DFT results

Compound	Space group	Theory	Abbe value based on the HSE06 electronic structure	ion-clamped IPA dielectric constant computed on HSE06 bands	HSE06 absorption coefficient at 193 nm [per μm]
thallium iron fluoride (Tl2FeF5)	P4/mmm, no. 123	HSE06 with independent particles	30.7	2.86	32.53